DFT results

wurtzite aluminum nitride (P63mc), Sr-on-Al substitution (Sr_Al), spin-polarized, total moment 1 μB at charge state 0 and 0 μB at charge state -1 | DD-r2SCAN | mass-weighted displacement ΔQ between the charge states (0/-1) 2.15 amu^½ Å | largest displacement of an atom between the charge states (0/-1) 0.16 Å
monoclinic hafnia, H-In pair (H_i–In_Hf), net magnetization 1 μB (q = -1), 0 μB (q = -2), metastable geometry for q = -2 | HISS (remark: one charge is never the lowest (negative U); the pair isn't bound at some charges) | mass-weighted displacement ΔQ between the charge states (-1/-2) 2.43 amu^½ Å | largest displacement of an atom between the charge states (-1/-2) 0.13 Å
β-silicon nitride (P63/m), Ti-Mg pair (Ti_Si–Mg_Si), spin-polarized, total moment 1 μB at charge state +1 and 0 μB at charge state 0 | DD-r2SCAN | mass-weighted displacement ΔQ between the charge states (+1/0) 1.18 amu^½ Å | largest displacement of an atom between the charge states (+1/0) 0.12 Å
silicon-I, S-Ge pair (S_Si–Ge_Si), spin-polarized, total moment 0 μB at charge state +2 and 1 μB at charge state +1 | HISS | mass-weighted displacement ΔQ between the charge states (+2/+1) 2.34 amu^½ Å | largest displacement of an atom between the charge states (+2/+1) 0.24 Å
α-aluminum oxide, vacancy-C pair (V_O–C_O), spin-polarized, total moment 1 μB at charge state +3 and 0 μB at charge state +2 | HISS (remark: it has rearranged away from the named sites; one charge is never the lowest (negative U)) | mass-weighted displacement ΔQ between the charge states (+3/+2) 1.70 amu^½ Å | largest displacement of an atom between the charge states (+3/+2) 0.20 Å
4H-silicon carbide (P63mc), Ru interstitial defect (Ru_i), net magnetization 1 μB (q = +1), 0 μB (q = 0), metastable geometry for q = 0 | r2SCAN meta-GGA (remark: one charge is never the lowest (negative U)) | mass-weighted displacement ΔQ between the charge states (+1/0) 3.79 amu^½ Å | largest displacement of an atom between the charge states (+1/0) 0.33 Å
IGZO (InGaZnO4) (P2/m), Zn-Si pair (Zn_Ga–Si_Ga), ordered cation arrangement, net magnetization 1 μB (q = +1), 0 μB (q = 0) | HSE06 hybrid DFT | mass-weighted displacement ΔQ between the charge states (+1/0) 2.86 amu^½ Å | largest displacement of an atom between the charge states (+1/0) 0.15 Å